Simulation summary

crystal  symmetry  system  functional  remark  result
BPO4  P1  -2% biaxial strain in the (001) plane  DFT-PBEsol  doubtful  m$_{h}$* (harmonic average over directions) 4.272 mₑ
monoclinic Bi$_{4}$Ti$_{3}$O$_{12}$ (bismuth titanate)  C2/m  -  DFT (LDA)  -  m$_{h}$* (harmonic average over directions) 1.651 mₑ
cubic Ge$_{5}$C$_{3}$  P$\bar{4}$3m  -  DFT-PBEsol  -  Vickers hardness (empirical model) 14.96 GPa; longitudinal acoustic velocity (polycrystalline average) 6.787 km s⁻¹; transverse sound velocity v$_{t}$ of the polycrystalline aggregate 4.134 km s⁻¹; Debye temperature derived from elastic moduli 560.1 K
monoclinic Ni$_{2}$CoFe  C2/m  -  DFT (LDA)  -  Fermi velocity averaged over the Fermi surface 2.598 10⁵ m/s; spin polarization near the Fermi level -47.09 %; maximum site-projected spin moment 2.239 Bohr magnetons